Computed values

formula & symmetry & case & theory & remark & bulk modulus [GPa] \\
\hline
Hf4Fe3Rh & Pmmm & - & SevenNet-l3i5 (machine-learned potential) & - & 178 \\
BeMgO2 & I-42d & - & PET-OMat-S (machine-learned potential) & - & 151 \\
Heusler TiCo2Al & Fm-3m & - & DFT-PBEsol & - & 195 \\
Rb2CaF2I2 & I4/mmm & - & PBEsol+D3 & - & 25 \\
VNbFe4 & F-43m & same cell size and shape as VReFe4 & DFT-PBEsol & doubtful & 298 \\
NaAgC2N2 & R-3m & - & DFT-PBEsol & - & 22 \\
Gd6As2P3Te & C2/m & - & MACE-MPA-0 (machine-learned potential) & - & 76 \\
TaCoSi & P-42m & - & PET-OMat-S (machine-learned potential) & - & 181 \\
Ni3Sb & P63/mmc & - & DFT-r2SCAN & - & 186 \\
CoAu7 & I4/mmm & - & DFT-PBEsol & - & 171 \\
MnCoPt2Ni2 & P2/m & - & PET-OMat-S (machine-learned potential) & - & 191 \\
Pd5CuAg4 & P4/mmm & - & PET-OMat-S (machine-learned potential) & - & 126 \\
La2GeBr2 & P-3m1 & - & rev-vdW-DF2 & - & 26 \\
ZrAg3 & Pm-3m & - & DFT-PBEsol & - & 114 \\
Cu5SnSi & P4/mmm & - & PET-OMat-S (machine-learned potential) & - & 112 \\
TiSiO4 & Cmmm & - & SevenNet-l3i5 (machine-learned potential) & - & 222 \\